According to r2SCAN+rVV10, the AgCd2GaSe2S2(010) surface [Cm] has an ionization potential of 5.82 eV.
At the r2SCAN meta-GGA level, the YAlSe3(100) surface [P21/c] shows an ionization potential of 6.66 eV.
According to r2SCAN meta-GGA, the SrSn2O3(010) surface [Pnma] has an ionization potential of 3.57 eV.
At the r2SCAN meta-GGA level, the (10-2) surface of PrTa3O9 [P21/m] (remark: 4f levels left out) shows an ionization potential of 6.93 eV.
According to r2SCAN meta-GGA, the (102) surface of MgIn2GeN4 [I-42m] has an ionization potential of 5.05 eV.
According to r2SCAN meta-GGA, the La2OS2(011) surface [P21/c] has an ionization potential of 5.13 eV.
At the r2SCAN meta-GGA level, the wurtzite-kesterite Cu2ZnSiS4(010) surface shows an ionization potential of 5.25 eV.
According to r2SCAN meta-GGA, the Cs3FeO3(11-1) surface [P21/c] has an ionization potential of 1.40 eV.
According to r2SCAN+rVV10, a (01-12) slab of (CS2)(S12) [R-3m] has an ionization potential of 6.11 eV.
At the r2SCAN+rVV10 level, the MgC2(001) surface [P42/mnm] shows an ionization potential of 6.39 eV.
According to r2SCAN+rVV10, the Tl2Hg3Te4(001) surface [C2/c] has an ionization potential of 4.89 eV.
According to r2SCAN meta-GGA, the BeHgSi2P4(100) surface [I-4] has an ionization potential of 5.43 eV.